First-principles data

With r²SCAN, we obtain for rhombohedral RhPt2Ag (R-3m) a minimum rhodium–platinum bond distance d_min of 2.74 Å and a minimum Ag–Ag interatomic distance of 2.76 Å.
With r²SCAN+rVV10, we obtain for tetragonal SrV2F12 (P-4m2) a V NQCC (absolute value) of 1.99 MHz and a highest NQR transition frequency for V of 0.382 MHz.
With r²SCAN shifted to the HSE06 gap, we obtain for orthorhombic Ag2PS3 (P2_12_12_1) a long-wavelength limit of the optical refractive index n∞ of 2.57, an ε_inf of 6.59, an index of refraction at 589 nm of 2.75, a birefringence in the long-wavelength limit of 0.125, a birefringence at a wavelength of 589 nm of 0.154 and an E_onset (direct absorption, α = 1/μm) of 2.84 eV.
With r²SCAN, we obtain for tetragonal ZrNi4Al8 (I4/mmm) a reflectance at 450 nm of 48 %, a reflectance at 550 nm of 49 %, a reflectance at 633 nm of 54 % and a reflectance at 650 nm of 55 %.
With r²SCAN+rVV10, we obtain for rhombohedral Rb2K2ZnAs2 (R-3m) a Rb 4p orbital occupancy per atom of 6.0, an occupied Rb 4p band center relative to the valence band maximum of -11.84 eV, a K 3p orbital occupancy per atom of 6.0, an occupied K 3p band center relative to the valence band maximum of -14.44 eV, a Zn 3d orbital occupancy per atom of 10 and an occupied Zn 3d band center relative to the valence band maximum of -6.68 eV.
Calculations on orthorhombic Y2Ag (Cmcm) with r²SCAN yield an elastic tensor component C44 of 25.2 GPa, an elastic tensor component C55 of 29.8 GPa and an elastic tensor component C66 of 32.5 GPa.
With r²SCAN, we obtain for orthorhombic CuPtGaO4 (Imma) a r2SCAN gap without SOC of 0.49 eV.
Calculations on NaPuSnBr6 (P-31c) with r²SCAN+rVV10 yield an E_form of -1.49 eV/atom.